Computed values

## Ga8Ge [Fmmm], (011) surface plane, terminated by Ga2Ge over 3 Ga and, on the other side, terminated by 3 Ga over 3 Ga
r2SCAN results
mean surface energy: 0.43 J/m²
mean tensile surface stress averaged over directions: 0.5 N/m

## Sr3Co2O5Cl2 [Imm2], (110) surface plane, terminated by CoO over O and, on the other side, terminated by Cl over Sr
r2SCAN+U results
mean surface energy: 0.80 J/m²
mean tensile surface stress averaged over directions: 1.6 N/m

## CaNi5 [P6/mmm], (0001) surface plane, terminated by 3 Ni over CaNi2 and, on the other side, terminated by CaNi2 over 3 Ni
r2SCAN results
mean surface energy: 2.02 J/m²
mean tensile surface stress averaged over directions: 1.1 N/m

## Sr2Pt3AuSi4 [P-4m2], (001) surface plane, terminated by Sr over Pt and, on the other side, terminated by Si over PtAu
r2SCAN results
mean surface energy: 1.13 J/m²
mean tensile surface stress averaged over directions: -0.8 N/m

## Ba2BiIr3O12 [C2/m], (100) surface, ending in BaO3 (out of BaO5) over BiIr and, on the other side, ending in 2 O (out of BaO5) over O
r2SCAN results
mean surface energy: 0.58 J/m²
mean tensile surface stress averaged over directions: -0.7 N/m

## Sn3(PO4)F3 [R3], (11-20) surface, ending in Sn over F and, on the other side, ending in F over Sn
r2SCAN results
mean surface energy: 0.18 J/m²
mean tensile surface stress averaged over directions: -0.1 N/m

## Ca3NiMnO6 [R-3c], (10-11) surface plane, terminated by Ca over O and, on the other side, terminated by O over CaNi
r2SCAN+U results
mean surface energy: 1.36 J/m²
filled surface states above valence top: 0.47 eV
empty surface states below conduction bottom: 0.61 eV
mean tensile surface stress averaged over directions: 0.6 N/m

## Sr2RuIrO6 [R-3], (0001) surface, ending in Ir over SrO3 and, on the other side, ending in SrO3 over Ru
r2SCAN results
mean surface energy: 1.35 J/m²
mean tensile surface stress averaged over directions: -0.9 N/m

## half-Heusler MnIrSb, (100) surface plane, terminated by Ir over MnSb and, on the other side, terminated by MnSb over Ir
r2SCAN results
mean surface energy: 1.62 J/m²
mean tensile surface stress averaged over directions: 1.2 N/m

## Sr13Si14O [C2/m], (001) surface, ending in SrO over Si and, on the other side, ending in Si over 2 Sr
r2SCAN results
mean surface energy: 0.75 J/m²
mean tensile surface stress averaged over directions: 0.9 N/m

## Hf4TaC5 [R-3m], (0001) surface, ending in Hf over C, Hf, C, Hf, C and Hf and, on the other side, ending in C over Ta
r2SCAN results
mean surface energy: 4.89 J/m²
mean tensile surface stress averaged over directions: -2.0 N/m

## BaRhIrO6 [P312], (10-10) surface plane, terminated by a half layer of BaO2 over Rh and, on the other side, terminated by a half layer of BaO2 over Ir
r2SCAN results
mean surface energy: 1.11 J/m²
mean tensile surface stress averaged over directions: 0.0 N/m

## AgCuCdGeSe4 [I-4], (101) surface, ending in half a plane of Cd over Se
r2SCAN+rVV10 results
mean surface energy: 0.55 J/m²
mean tensile surface stress averaged over directions: -0.1 N/m

## Ba3SrMo4O16 [P1], (001) surface plane, terminated by Ba over O and O and, on the other side, terminated by Sr over O
r2SCAN results
mean surface energy: 0.57 J/m²
mean tensile surface stress averaged over directions: 0.0 N/m

## ScCu2Al [Fm-3m], (100) surface plane, terminated by 2 Cu over ScAl and, on the other side, terminated by ScAl over 2 Cu
r2SCAN results
mean surface energy: 1.85 J/m²
mean tensile surface stress averaged over directions: 2.3 N/m

## Ti2Ga3 [P4/m], (100) surface, ending in Ga over Ga and Ti and, on the other side, ending in Ga over Ti
r2SCAN results
mean surface energy: 1.67 J/m²
mean tensile surface stress averaged over directions: 2.3 N/m

## LaCo2As2 [I4/mmm], (001) surface plane, terminated by As over 2 Co and, on the other side, terminated by La over As
r2SCAN results
mean surface energy: 1.05 J/m²
mean tensile surface stress averaged over directions: 0.6 N/m

## V7Al45 [C2/m], (100) surface plane, terminated by 2 Al over Al and, on the other side, terminated by 2 Al over 2 Al and 2 Al
r2SCAN results
mean surface energy: 1.43 J/m²
mean tensile surface stress averaged over directions: 2.0 N/m

## Ru2TiGe [Fm-3m], (111) surface, ending in Ru over Ti and, on the other side, ending in Ge over Ru
r2SCAN results
mean surface energy: 3.01 J/m²
mean tensile surface stress averaged over directions: 2.0 N/m

## FeAl [P4/mmm], (001) surface plane, terminated by Fe over Al and, on the other side, terminated by Al over Fe
r2SCAN results
mean surface energy: 2.20 J/m²
mean tensile surface stress averaged over directions: 1.8 N/m

## PtP2O7 [P21/c], (010) surface plane, terminated by a half layer of Pt over O
r2SCAN results
mean surface energy: 1.23 J/m²
mean tensile surface stress averaged over directions: -0.2 N/m

## Ca19Ag8N7 [Fm-3m], (311) surface, ending in 2 Ca (out of Ca7Ag) over Ag, N, Ca5Ag (out of Ca7Ag) and 2 N and, on the other side, ending in 2 Ca (out of Ca7Ag) over Ag, N, N, Ca5Ag (out of Ca7Ag) and 2 N
r2SCAN results
mean surface energy: 0.80 J/m²
mean tensile surface stress averaged over directions: -0.1 N/m

## SrBiO3 [R3], (11-20) surface plane, terminated by 2 O over O and, on the other side, terminated by O over 2 O
r2SCAN results
mean surface energy: 0.72 J/m²
empty surface states below conduction bottom: 0.77 eV
mean tensile surface stress averaged over directions: 0.4 N/m

## Cr2AlB2 [Cmmm], (010) surface plane, terminated by Al over Cr and, on the other side, terminated by Cr over B
r2SCAN results
mean surface energy: 2.37 J/m²
mean tensile surface stress averaged over directions: 0.2 N/m